First-principles data

compound; space group; functional; conduction-band effective mass [m₀]
InNb4Te8; Imm2; r2SCAN+rVV10; 1.10